Simulation summary

We ran r²SCAN+D3 on TaHS2 [Cm] and found that its enthalpy of formation is -0.96 eV/atom.
When NaMnSi2O6 [C2/c] is calculated with DFT (r2SCAN) (remark: the magnetic order is undecided), the highest magnetic moment on any atom is 3.28 μ_B, the saturation magnetisation μ_0M_s is 0.44 T and the E(lowest non-FM order) − E(FM) is -1 meV per magnetic atom.
When BrCl2I [Cm] is calculated with r²SCAN+D4, the V/N is 32.1 A^3/atom.
When Na2TiIrO6 (sodium titanium iridium oxide) [P21/c] is calculated with r²SCAN+U, the enthalpy of formation is -1.97 eV/atom.
We ran DFT (r2SCAN) on BiOF [Pnma] and found that its magnetic moment per atom is 0.00 μ_B/atom.
When the Mg-Bi compound Mg11Bi8 [P3m1] is calculated with DFT-PBE, the enthalpy of formation is -0.17 eV/atom.
When the Ti-V-Cr compound TiV2Cr [F-43m] is calculated with DFT-PBE, the enthalpy of formation is 0.06 eV/atom.
When TlMg4Sb2As [P4/mmm] is calculated with DFT (r2SCAN), the V/N is 27.9 A^3/atom.